formula & symmetry & system & functional & result \\
\hline
PtSSe & C2/m, No. 12 & (100) in-plane biaxial strain of +2.4%, no out-of-plane cell relaxation & PET-OMat-S+D3(BJ) (machine-learned potential) & E(ε) − E(0) 14.52 meV/atom; average in-plane stress (tensile positive) 4.428 GPa \\
ZrSe₅ & Cmcm, No. 63 & -0.8% strain applied along the [001] axis & r2SCAN+D3(BJ)-ATM & E(ε) − E(0) 0.379 meV/atom; uniaxial stress σ (positive in tension) -0.588 GPa \\
CsRbK4Te2H2 & I4/mmm & -1.5% uniaxial strain along [110] & AM05 & E(ε) − E(0) 0.647 meV/atom; uniaxial stress σ (positive in tension) -0.428 GPa \\
ordered Cd₀.₇₅Zn₀.₂₅Te & Amm2, No. 38 & +1.5% strain applied along the [100] axis & bond-order (force field) & E(ε) − E(0) 1.029 meV/atom; uniaxial stress σ (positive in tension) 0.686 GPa \\
CdZn2In2O6 & R3m & +3% biaxial strain in the (11-20) plane, other dimensions held & SevenNet-0 (machine-learned potential) & E(ε) − E(0) 19.70 meV/atom; average in-plane stress (tensile positive) 6.987 GPa \\
orthorhombic SiS2 & Ibam & -1.5% uniaxial strain along [100] & optPBE-vdW & E(ε) − E(0) 0.167 meV/atom; uniaxial stress σ (positive in tension) -0.099 GPa \\
Cu₃PS₄ & Pmn2₁, No. 31 & -1.5% (010) biaxial strain & r2SCAN meta-GGA & E(ε) − E(0) 3.800 meV/atom; average in-plane stress (tensile positive) -2.388 GPa \\
Pd4PtAg4 & I4/mmm & -2% uniaxial strain along [001] & EAM (force field) & E(ε) − E(0) 1.350 meV/atom; uniaxial stress σ (positive in tension) -1.331 GPa \\
tellurantimony (Sb₂Te₃) & - & applied [11̄00]–[112̄0] shear of +3.6% & r2SCAN+D4 & E(ε) − E(0) 3.746 meV/atom; shear component of the stress tensor 1.008 GPa \\
Si & C2/m, No. 12 & +1.5% (001) biaxial strain & PET-OMAD-S (machine-learned potential) & E(ε) − E(0) 4.156 meV/atom; average in-plane stress (tensile positive) 2.094 GPa \\
CdHg₂ZnTe₄ & P4̄m2, No. 115 & +2% (110) biaxial strain & Stillinger-Weber (force field) & E(ε) − E(0) 4.345 meV/atom; average in-plane stress (tensile positive) 1.071 GPa \\
wurtzite-stannite MgCu₂SiSe₄ & - & applied [010]–[100] shear of +4.5% & optB88-vdW & E(ε) − E(0) 2.764 meV/atom; shear component of the stress tensor 0.848 GPa \\
NbOClBr₂ & C2, No. 5 & -2.4% strain applied along the [100] axis & r2SCAN+D3(BJ)-ATM & E(ε) − E(0) 1.033 meV/atom; uniaxial stress σ (positive in tension) -0.568 GPa \\
2-MnP₄ & P1̄, No. 2 & -2% (010) biaxial strain & DFT-LDA & E(ε) − E(0) 15.93 meV/atom; average in-plane stress (tensile positive) -9.500 GPa \\
zinc-blende AlAs & - & (111) in-plane biaxial strain of +1%, no out-of-plane cell relaxation & r2SCAN meta-GGA & E(ε) − E(0) 2.663 meV/atom; average in-plane stress (tensile positive) 1.837 GPa \\
B3 AlSb & - & +1% strain applied along the [110] axis & GGA-PBEsol & E(ε) − E(0) 0.690 meV/atom; uniaxial stress σ (positive in tension) 0.763 GPa \\
half-Heusler TiIrSb & - & +1.2% strain applied along the [110] axis & PET-OMAD-S+D3(BJ) (machine-learned potential) & E(ε) − E(0) 1.042 meV/atom; uniaxial stress σ (positive in tension) 1.464 GPa \\
CaAgRhH₆ & F4̄3m, No. 216 & +1.5% strain along the [001] axis, no transverse cell relaxation & GGA-PBEsol & E(ε) − E(0) 0.643 meV/atom; uniaxial stress σ (positive in tension) 1.486 GPa \\
sphalerite ZnTe & - & applied [001]–[110] shear of +1.5% & optB88-vdW & E(ε) − E(0) 0.613 meV/atom; shear component of the stress tensor 0.407 GPa \\
CdZn₄SeTe₄ & R3m, No. 160 & -1.2% (101̄0) biaxial strain & r2SCAN meta-GGA & E(ε) − E(0) 2.340 meV/atom; average in-plane stress (tensile positive) -1.102 GPa \\
CdAl₄P₄Te & R3m, No. 160 & -1% strain applied along the [112̄0] axis & SevenNet-0 (machine-learned potential) & E(ε) − E(0) 0.537 meV/atom; uniaxial stress σ (positive in tension) -0.737 GPa \\
InGa₂P₂Sb & Imm2, No. 44 & -0.75% strain applied along the [010] axis & r2SCAN meta-GGA & E(ε) − E(0) 0.464 meV/atom; uniaxial stress σ (positive in tension) -0.808 GPa \\
ordered Mg₀.₅Zn₀.₅O & P6̄m2, No. 187 & +2.4% strain applied along the [11̄00] axis & GGA-PBEsol & E(ε) − E(0) 1.867 meV/atom; uniaxial stress σ (positive in tension) 2.393 GPa \\
WPtCd & P4/nmm & -1.5% biaxial strain in the (001) plane & MACE-MPA-0 (machine-learned potential) & E(ε) − E(0) 7.358 meV/atom; average in-plane stress (tensile positive) -4.789 GPa \\
Ni₃Si & Pm3̄m, No. 221 & -1% strain applied along the [110] axis & GFN1-xTB (tight binding) & E(ε) − E(0) 0.075 meV/atom; uniaxial stress σ (positive in tension) -0.520 GPa \\
Mo & Im3̄m, No. 229 & +0.5% strain applied along the [110] axis & PET-OMat-S (machine-learned potential) & E(ε) − E(0) 0.313 meV/atom; uniaxial stress σ (positive in tension) 1.301 GPa \\
Si₂CSn & Fmm2, No. 42 & +1.2% (001) biaxial strain & GGA-PBEsol & E(ε) − E(0) 3.051 meV/atom; average in-plane stress (tensile positive) 2.291 GPa \\
Al₃NAs₂ & I4̄m2, No. 119 & +1.5% strain along the [110] axis, no transverse cell relaxation & mBEEF & E(ε) − E(0) 2.076 meV/atom; uniaxial stress σ (positive in tension) 2.627 GPa \\
Ba2Ag2SeTeF2 & P4mm & +1.5% biaxial strain in the (100) plane & GGA-PBEsol & E(ε) − E(0) 2.897 meV/atom; average in-plane stress (tensile positive) 1.338 GPa \\
chalcopyrite-type CuPN₂ & - & +0.75% strain applied along the [110] axis & SG4 & E(ε) − E(0) 0.410 meV/atom; uniaxial stress σ (positive in tension) 2.017 GPa \\
GaBP₂ & R3m, No. 160 & +2% (0001) biaxial strain & PET-OMAD-S+D3(BJ) (machine-learned potential) & E(ε) − E(0) 8.755 meV/atom; average in-plane stress (tensile positive) 4.405 GPa \\
MoSi2-type Au₂Al & - & -0.8% strain applied along the [110] axis & EAM (force field) & E(ε) − E(0) 0.272 meV/atom; uniaxial stress σ (positive in tension) -0.602 GPa \\